{"compound": "Ga4KRh6Te2", "space_group": "P4/mmm", "method": "r2SCAN+rVV10", "mean surface energy of the equilibrium shape [J/m²]": 0.73, "share of the equilibrium shape on its main form of face [%]": 59, "flatness of the equilibrium shape": 3.4, "elongation of the equilibrium shape": 1, "sphericity of the equilibrium shape": 0.73, "formation energy of a 5 nm particle [eV per atom]": -0.534}
{"compound": "4H-gold", "experimental value": "Au (fcc, Fm-3m): mean surface energy = 1.4 J/m² (solid surface tension)", "method": "r2SCAN+rVV10", "mean surface energy of the equilibrium shape [J/m²]": 1.29, "flatness of the equilibrium shape": 1, "elongation of the equilibrium shape": 1.01, "sphericity of the equilibrium shape": 0.95, "formation energy of a 5 nm particle [eV per atom]": 0.176}
{"compound": "Ba3BeO5", "space_group": "P2_1/m", "method": "r²SCAN", "mean surface energy of the equilibrium shape [J/m²]": 0.49, "share of the equilibrium shape on its main form of face [%]": 34, "flatness of the equilibrium shape": 1.47, "formation energy of a 5 nm particle [eV per atom]": -2.473}
{"compound": "Co2ILu2", "space_group": "P6_3/mmc", "system": "face: (0 0 1)", "method": "r²SCAN", "mean surface energy of the equilibrium shape [J/m²]": 0.62, "share of the equilibrium shape on its main form of face [%]": 64, "flatness of the equilibrium shape": 3.59, "elongation of the equilibrium shape": 1, "sphericity of the equilibrium shape": 0.72, "share of the equilibrium shape on {0001} [%]": 64}
{"compound": "Ba2Sb9Ti9", "space_group": "Cm", "method": "r2SCAN+rVV10", "mean surface energy of the equilibrium shape [J/m²]": 0.64, "share of the equilibrium shape on its main form of face [%]": 59, "flatness of the equilibrium shape": 2.99, "elongation of the equilibrium shape": 1.02, "sphericity of the equilibrium shape": 0.74, "formation energy of a 5 nm particle [eV per atom]": -0.546}
{"compound": "pre-perovskite lead titanium oxide", "method": "r2SCAN+U", "mean surface energy of the equilibrium shape [J/m²]": 0.49, "share of the equilibrium shape on its main form of face [%]": 56, "flatness of the equilibrium shape": 1, "elongation of the equilibrium shape": 1.61, "sphericity of the equilibrium shape": 0.88, "formation energy of a 5 nm particle [eV per atom]": -2.484}
{"compound": "AlPt4", "space_group": "P4/m", "method": "GGA-PBEsol", "mean surface energy of the equilibrium shape [J/m²]": 1.92, "flatness of the equilibrium shape": 1.02, "elongation of the equilibrium shape": 1, "sphericity of the equilibrium shape": 0.92, "formation energy of a 5 nm particle [eV per atom]": -0.314}
{"compound": "Hg2MgS4Zn", "space_group": "I-42m", "system": "face: (0 0 1)", "method": "r2SCAN+rVV10", "mean surface energy of the equilibrium shape [J/m²]": 0.50, "share of the equilibrium shape on its main form of face [%]": 47, "flatness of the equilibrium shape": 1.34, "elongation of the equilibrium shape": 1, "sphericity of the equilibrium shape": 0.90, "formation energy of a 5 nm particle [eV per atom]": -0.644}
{"compound": "LiCu4Sn", "space_group": "F-43m", "system": "face: (1 0 0)", "method": "r²SCAN", "mean surface energy of the equilibrium shape [J/m²]": 1.22, "flatness of the equilibrium shape": 1, "elongation of the equilibrium shape": 1, "sphericity of the equilibrium shape": 0.97, "formation energy of a 5 nm particle [eV per atom]": 0.034, "share of the equilibrium shape on {100} [%]": 27}
{"compound": "AlV2O4", "space_group": "Fd-3m", "method": "r²SCAN", "mean surface energy of the equilibrium shape [J/m²]": 1.99, "elongation of the equilibrium shape": 1, "formation energy of a 5 nm particle [eV per atom]": -2.675}
{"compound": "PrRuSi", "space_group": "P4/nmm", "system": "face: (0 0 1)", "method": "GGA-PBEsol", "mean surface energy of the equilibrium shape [J/m²]": 1.10, "share of the equilibrium shape on its main form of face [%]": 52, "flatness of the equilibrium shape": 2.62, "elongation of the equilibrium shape": 1, "sphericity of the equilibrium shape": 0.79, "formation energy of a 5 nm particle [eV per atom]": -0.558}
{"compound": "Ta5W17GeAs", "space_group": "I4mm", "method": "r²SCAN", "mean surface energy of the equilibrium shape [J/m²]": 0.80, "share of the equilibrium shape on its main form of face [%]": 82, "flatness of the equilibrium shape": 8.85, "elongation of the equilibrium shape": 1, "sphericity of the equilibrium shape": 0.47}
{"compound": "Ba3Cs2Mo3O20Re2", "space_group": "I4_1/a", "method": "r²SCAN", "mean surface energy of the equilibrium shape [J/m²]": 0.23, "share of the equilibrium shape on its main form of face [%]": 55, "flatness of the equilibrium shape": 2.95, "elongation of the equilibrium shape": 1, "sphericity of the equilibrium shape": 0.77, "formation energy of a 5 nm particle [eV per atom]": -2.419}
{"compound": "cinnabar mercury(II) telluride", "space_group": "P3_121", "method": "r2SCAN+rVV10", "mean surface energy of the equilibrium shape [J/m²]": 0.31, "share of the equilibrium shape on its main form of face [%]": 40, "flatness of the equilibrium shape": 1, "elongation of the equilibrium shape": 1.2, "sphericity of the equilibrium shape": 0.94, "formation energy of a 5 nm particle [eV per atom]": -0.075}
{"compound": "GeHfSe", "space_group": "P4/nmm", "method": "r2SCAN+rVV10", "mean surface energy of the equilibrium shape [J/m²]": 0.89, "share of the equilibrium shape on its main form of face [%]": 52, "flatness of the equilibrium shape": 2.49, "elongation of the equilibrium shape": 1, "sphericity of the equilibrium shape": 0.80, "formation energy of a 5 nm particle [eV per atom]": -0.931}
{"compound": "Na3O12Ru4", "space_group": "R-3", "method": "r²SCAN", "mean surface energy of the equilibrium shape [J/m²]": 0.47, "share of the equilibrium shape on its main form of face [%]": 28, "flatness of the equilibrium shape": 1.72, "elongation of the equilibrium shape": 1, "sphericity of the equilibrium shape": 0.90, "formation energy of a 5 nm particle [eV per atom]": -1.238}